{"formula": "Al", "sg": "Fm-3m", "case": "randomly placed Co atoms on Al sites, 12.0 per 100 lattice sites, begun with parallel moments, atoms at rest, averaged over directions, two spin channels in parallel", "xc": "r2SCAN + Kubo-Greenwood on PBEsol geometries", "remark": "spin mixing could raise it; this functional tends to overestimate metals' moments", "electrical resistivity in the T → 0 limit [uOhm cm]": 44.5, "specific residual resistivity of the defects ρ0/c [μΩ cm per % of sites]": 3.7}
{"formula": "cubic RuAl (ruthenium aluminide)", "sg": "Pm-3m, cubic", "case": "Ni randomly substituted for Ru, Ru-site fraction 24%, overall site fraction 11.8/100, no phonons, direction-averaged", "xc": "PBEsol + Kubo-Greenwood", "electrical resistivity in the T → 0 limit [uOhm cm]": 28.4, "specific residual resistivity of the defects ρ0/c [μΩ cm per % of sites]": 2.4}
{"formula": "tetragonal MoSi2 (molybdenum disilicide)", "sg": "I4/mmm, tetragonal", "case": "Mo randomly substituted for Si, 12.2 per 100 lattice sites, i.e. 18% of the Si sublattice, ferromagnetic initialization, static lattice, directionally averaged, two-current model", "xc": "PBEsol + Kubo-Greenwood", "remark": "the true value may be far higher, owing to localization; the host has few or slow carriers, so it may be off severalfold; run without spin, though such a defect may be magnetic; a cell changed shape, which a film might not allow; relaxed without spin", "electrical resistivity in the T → 0 limit [uOhm cm]": 317, "specific residual resistivity of the defects ρ0/c [μΩ cm per % of sites]": 26}
{"formula": "cubic Rh (metallic rhodium)", "sg": "Fm-3m, cubic", "case": "Ru randomly substituted for Rh, 5.8 defects per 100 lattice sites, static lattice, directionally averaged", "xc": "LDA + Kubo-Greenwood on PBEsol geometries", "remark": "the extrapolation to zero broadening is over 20% unsure", "electrical resistivity in the T → 0 limit [uOhm cm]": 2.8, "specific residual resistivity of the defects ρ0/c [μΩ cm per % of sites]": 0.49}